Simulation summary

AlN(10-10) passivated by one OH on each outermost Al and one H on each outermost N, after replacing 6.5 OH per nm² by Br, removal of one surface atom as AlBr3(g), A = 0.93 nm² per surface cell | HSE06//r²SCAN+rVV10 (remark: not checked against measurements; an upper bound; the starting surface has a lower form) | removal energy (at the easiest site found, with any ligands taken from the surface): 3.67 eV
polar orthorhombic (Pca21) Hf0.5Zr0.5O2 with Al on 3.12% of the cation sites and H on 1.56% of the anion sites, stress-free, one quasi-random Zr16Hf15AlO63H cell | DFT-LDA (remark: not checked against measurements) | Hill bulk modulus: 225 GPa | Hill shear modulus: 112 GPa
Hf0.5Zr0.5O2/SiO2 on Si(001), O atom (bonded to 1 Hf at 2.01 Å and 2 Zr at 2.18 to 2.20 Å; 2.7 Å from the defect's centre; 1.9 Å into the amorphous Hf0.5Zr0.5O2 from the SiO2/Hf0.5Zr0.5O2 interface nearest the channel's lower face) at an O vacancy (charge 0; 2.8 Å into the amorphous Hf0.5Zr0.5O2 from the SiO2/Hf0.5Zr0.5O2 interface nearest the channel's lower face) in a stack | PBEsol ΔSCF on HSE06 geometries (remark: atoms' shifts narrowly missed their lab check; one small model of the interface; a final state kept from drawing electrons into an empty level; without the defect, a final state kept from drawing electrons into an empty level) | core-level O 1s binding-energy shift (relative to the same atom without the defect): -0.02 eV | initial-state part of the O 1s shift (relative to the same atom without the defect): 0.09 eV | final-state (screening) part of the O 1s shift (relative to the same atom without the defect): -0.11 eV
bare α-Al2O3(1-102), etch step *OH + *OH → *O + H2O(g) (H2O forming from OH and a neighbouring OH; once the site has reacted with 2 HBr), 1.22 nm² cell | r²SCAN+rVV10 (remark: not checked against measurements; the initial surface may have a lower form) | activation barrier: 1.54 eV | reverse barrier (from the adsorbed products): 0.11 eV
gas-phase formation of HfF2I2 and HF from HfF3I and HI by protonolysis | PW6B95-D3(BJ)//ωB97X-D3(BJ) (remark: the same calculation in ωB97M-V missed its lab check on transition metals' reaction enthalpies) | reaction enthalpy at 298 K: 36.0 kJ/mol
rearranged form of fluorinated rutile TiO2(110), with terminal F and bridging F, recoil ejection of F from the surface, kick along the outward normal to the F atom, which has 1 F-Ti bond to the surface and is outermost, 1.15 nm² cell at 0 K | HSE06 on r²SCAN geometries (remark: not checked against measurements) | frozen-atom removal energy (to take neutral F far away with every atom frozen): 5.26 eV
polar orthorhombic (Pca21) ZrO2 with Ti on 12.5% of the cation sites, (001) film at 0% biaxial strain, one quasi-random Zr28Ti4O64 cell, uniform polarization reversal with the polar and spacer layers swapping roles | GGA-PBEsol (remark: the same calculation in r2SCAN+rVV10 missed its lab check; real films switch at far lower fields) | intrinsic coercive field from the path's steepest slope (forward): 7.9 MV/cm | intrinsic coercive field from the path's steepest slope (backward): 6.9 MV/cm
amorphous phase of WO3, reaction W-O + HF → W-F + H-O of one molecule with one W-O bond, one site picked for a low-lying product, d(W–O) = 1.76 Å, ∠W–O–W = 126°, attacked W bound to 5 O, leaving O to 2 W | r²SCAN+rVV10 (remark: this method missed its lab check on reaction energies; a learned potential made the glass; its cells are open ones, with large voids; the search is unsure in glasses with a metal; the molecule falls apart with no barrier) | reaction energy (from the free gas and the empty glass, negative if favourable): -1.43 eV
Cl-covered Ge(110), reaction AsH3(g) + Cl* → AsH2* + HCl(g) (exchange with a surface group; the two bonds swap partners) at a surface Ge atom, 1.36 nm² cell | ωB97M-V//r²SCAN+rVV10 with a CCSD(T) cluster correction (remark: not checked against measurements; includes the strain of a crowded layer) | adsorption energy before reaction (negative if bound): -0.22 eV | reaction energy (from the separated reactants to the separated products): -0.26 eV | reaction energy (from the separated reactants to the adsorbed products, before desorption): -0.47 eV | desorption energy of the gaseous product: 0.21 eV
In-Ga-Zn oxide (amorphous, 5:1:6 metal atomic ratio), O atom (bonded to 3 In and 1 Zn at 2.04 to 2.31 Å), quenched sample no. 6, free of defects | r²SCAN (remark: such values missed their lab check; a learned potential made the glass) | quadrupole coupling C_Q of ¹⁷O: 2.83 MHz | field-gradient asymmetry η: 0.20
V_O near the a-SiO2/β-Ga2O3(-201) interface, 1.0 Å into the β-Ga2O3 from interface 1, at a site bonded to 3 Ga + 1 Si, Fermi level at the VBM of β-Ga2O3, against O2 molecules | HISS (remark: one site in one model; not checked against measurements) | formation energy (charge +1): 2.26 eV | formation energy (charge 0): 6.47 eV
COOH adsorbed on the Ru(10-15) surface at an ethylbenzene precoverage of 1.8 nm⁻², 1.69 nm² cell, PhEt: ethylbenzene | rev-vdW-DF2 (remark: this method missed its lab check on clean surfaces; the clean surface's cell may differ in width) | change in adsorption energy from the clean surface (positive if weaker): -0.03 eV
F-43m AlAs host with magnesium incorporated at 3.12% of the aluminum lattice positions (6.8×10²⁰ cm⁻³), neutral dopants on a regular lattice, r2SCAN cell of the dopant-free crystal, SOC off | LAK on r²SCAN geometries (remark: not checked against measurements) | Fermi level below the valence band edge (undoped host with as many holes in jellium): 0.146 eV
reduced-density amorphous InGaZnO4 (ρ = 5.24 g cm⁻³), O atom (neighbours Ga at 1.86 Å (which has 3 O), In at 2.12 Å (5 O), In at 2.19 Å (5 O); 3.13 Å from the defect) at an O vacancy (charge 0; the missing O was bonded to 1 In, 1 Ga and 2 Zn; nearest metals Ga at 1.5 Å, In at 1.9 Å, Zn at 2.4 Å, Zn at 2.5 Å and Zn at 3.6 Å) | r²SCAN with half a core hole (remark: such values missed their lab check; a learned potential made the glass) | shift of the onset of the O K-edge absorption (relative to the same atom without the defect): -0.66 eV | shift of the centroid of the O K-edge absorption (relative to the same atom without the defect): -0.17 eV
ZnS with 33.3% cation-site Mg doping in the layered-hexagonal (h-BN-type) phase, layers held planar, fully relaxed, single Zn32Mg16S48 SQS | r²SCAN+rVV10 (remark: not checked against measurements) | lattice constant a: 4.057 Å | lattice constant c: 5.577 Å
OH/H2O-terminated GaN(0001) (3:1, one adsorbate on each top Ga atom), C atom (in C5HF6O2, which has no bond to the surface; bonded to O and 2 C; one of 2 alike) of reacted hexafluoroacetylacetone (enol) (split into C5HF6O2 (with no bond to the surface) and H (on O)), surface coverage 0.95 nm⁻² | r²SCAN on r²SCAN+rVV10 geometries (remark: the slab has an unscreened polarization field; the surface is metastable, as it has a lower form; other products may be lower; less sure, as electrons probably drifted into a level that the hole pulls down) | Bader charge of C (with the core hole, counting its charge): -0.21 e | adsorbate's gain of Bader electrons with the core hole (which overstates the charge transfer): 0.13